Simulation summary

[r²SCAN] Fe5Ga [C2/m], uniaxially strained by +1.6% along [010] (remark: without LO-TO splitting): highest optical phonon frequency at Γ = 317 cm^-1
[HSE] SrCu4Ag [F-43m]: computed band gap = 0.0 eV
[TASK] InGa2Al2N5 [Cm]: computed lowest direct band-gap energy E_dir = 2.687 eV
[PET-OMat-S (machine-learned potential)] TaTi2W3 [P4/mmm]: c44 = 35.39 GPa, Poisson's ratio from the Hill-averaged bulk and shear moduli = 0.418, longitudinal acoustic velocity (polycrystalline average) = 4.133 km/s, isotropic aggregate V_S = 1.552 km/s, elastic Debye temperature θ_D = 206.4 K
[GGA-PBEsol] Au5Sn2 [P4/mmm] (remark: without LO-TO splitting): highest optical phonon frequency at Γ = 149 cm^-1
[r²SCAN] IrAgCu2 [P4/mmm], at 2.5 GPa: electronic density of states near the Fermi level (within about 0.2 eV) = 0.868 states/eV per atom, Fermi velocity averaged over the Fermi surface = 3.623 10⁵ m/s
[PET-OMat-S (machine-learned potential)] Ti2NiAg [P4mm]: c44 = 77.14 GPa, Poisson's ratio from the Hill-averaged bulk and shear moduli = 0.311, longitudinal acoustic velocity (polycrystalline average) = 5.177 km/s, isotropic aggregate V_S = 2.711 km/s, elastic Debye temperature θ_D = 363.1 K
[r²SCAN+SOC] ordered Zr0.5Ti0.5PdCuIn [P-4m2]: formation energy per atom = -0.5 eV/atom
[PET-MAD-S 1.6 (machine-learned potential)] cesium hexachloroniobate(V) [R-3] (remark: without LO-TO splitting): highest optical phonon frequency at Γ = 355 cm^-1
[B1WC] InAl2P2As [Cm]: computed band gap = 2.3 eV
[WC] TiCr5 [C2/m], (010) biaxial strain, ε = -1.6%: atomic volume = 12 Å³/atom
[r²SCAN] TlIn3P2Bi2 [C2]: average distance d_avg from In to the 4 nearest atoms = 2.744 Å, average distance d_avg from Tl to the 4 nearest atoms = 2.803 Å
[optB88-vdW] Nb4AgPd [Cmmm]: electronic density of states near the Fermi level (within about 0.4 eV) = 0.693 states/eV per atom
[r²SCAN] NbTaCN [P31m]: resistivity ρ at 300 K = 60 micro-ohm cm
[r²SCAN] RuGa2 [Fddd], +2% biaxial strain in (100), no Poisson relaxation: mean NN distance = 2.598 Å, minimum first-shell distance around Ru = 2.598 Å, longest Ru bond length in the first coordination shell = 2.762 Å
[mBEEF] Al3P2As [Imm2]: formation energy per atom = -0.7 eV/atom
[MGGAC] RbBaSb [F-43m] (remark: doubtful): hole effective mass (harmonic mean over directions) = 1.319 m0
[HISS] FeIn [P6/mmm]: computed band gap = 0.0 eV
[GGA-PBEsol] ordered CdSnAs0.5P1.5 [C2]: computed band gap = 0.2 eV
[r²SCAN+SOC] Ta2Nb2CN [Imm2]: atomic volume = 14 Å³/atom
[r²SCAN] NaLi2ScP2 [P-3m1]: atomic volume = 17 Å³/atom
[GGA-PBEsol] ordered In0.5Ga0.5BN2 [Amm2]: computed band gap = 1.8 eV
[LDA] Ag2BiGaS4 [I-4], with the lattice vectors of Ag2BiGaSe4: computed lowest direct band-gap energy E_dir = 1.643 eV
[GGA-PBEsol] CuNbVO6 [P1]: unit cell dimension a = 3.713 Å, unit cell dimension b = 4.982 Å, c = 6.835 Å, density ρ = 4.217 g/cm³, mean NN distance = 1.793 Å